Simulation summary

crystal; space group; system; functional; energy relative to the unstrained cell [meV/atom]; uniaxial stress, positive in tension [GPa]
rhombohedral In₄Al₃As₂Sb₅; R3m; uniaxial strain ∥ [0001]: +2%; hybrid DFT (HSE06); 3.486; 1.824